First-principles data

1. Si(100)-(2×1):F with one F per dimer atom, etch step F2(g) → F (on a further Si) + F (on the site's neighbour Si and a further Si), with the surface's Si-Si parted (the first reaction of F2 near the C-Si back bond of (*Si)2CF2; once the site has reacted with 1 F2; C in place of the reacting Si atom), 1.18 nm² cell: HSE06-D3(BJ)//r2SCAN+rVV10 (remark: not checked against measurements) adsorption energy of the pre-reaction complex (negative if exothermic) -0.04 eV, reaction energy from separated reactants to product -5.96 eV
2. a-SiO2 surface, OH coverage 4.1 nm⁻², etch step (*O)3SiF + H2O(g) → (*O)2SiF(OH) + *OH (H2O breaking the Si-O back bond), at a site where one Si atom starts bonded to F at 1.59, O at 1.60, O at 1.63, O at 1.63 Å, 1.45 nm² cell: RPBE//r2SCAN+rVV10 (remark: not checked against measurements; one patch of a glass that a learned potential made; one site of one small amorphous model; the reference surface relaxed to a lower form; the surface is metastable, as it has a lower form) adsorption energy of the unreacted molecule (negative = exothermic) -0.37 eV, reaction energy from the separated reactants to the product -0.95 eV, product energy relative to the isolated reactants, at the most favourable site found -0.89 eV
3. (0001) surface of GaN with hydrogen coverage outside the reaction site and a single silicon atom in the nearest like top-layer position not bonded to that site, reaction NH3(g) + CH3* → NH2* + CH4(g) (exchange with a surface group; the molecule's H atom bonds to the surface group's C atom, and the rest of the molecule stays on the surface) at a surface Ga atom, H on three top atoms in four, a neighbouring Ga bears H, 1.05 nm² cell: r2SCAN+rVV10 (remark: not checked against measurements) precursor-state adsorption energy before reaction (negative = bound) -1.96 eV, ΔE_rxn from the separated reactants to the separated products -0.68 eV, reaction energy ΔE, separated reactants → adsorbed products (before desorption) -0.69 eV, energy needed to release the adsorbed product into the gas phase 0.01 eV
4. F-terminated Si0.5Ge0.5(100)-(2×1) surface with one F per dimer atom, etch step (*Ge)(*Si)SiF2 + F2(g) → (*Si)SiF3 + *GeF (F2 breaking the Si-Ge back bond; once the site has reacted with 1 F2), at a site where one Si atom starts bonded to F at 1.59, F at 1.59, Si at 2.34, Ge at 2.38 Å, 1.22 nm² cell: HSE06-D3(BJ)//r2SCAN+rVV10 (remark: not checked against measurements; one random arrangement of the alloy) adsorption energy of the unreacted molecule (negative = exothermic) -0.04 eV, reaction energy from the separated reactants to the product -6.72 eV, product energy relative to the isolated reactants, at the most favourable site found -6.87 eV
5. β-Si3N4(0001) with 6.0 NH2 and 6.0 NH per nm², etch step (*N)ZrF3 + HF(g) → *NH + ZrF4(g) (HF breaking the last Zr-N back bond; once the site has reacted with 2 HF; Zr in place of the reacting Si atom; the site also has a dative bond to *NH2), 1.50 nm² cell: r2SCAN+rVV10 (remark: not checked against measurements; a lower adsorbed state, with the proton already passed, may exist) adsorption energy of the pre-reaction complex (negative if exothermic) -0.79 eV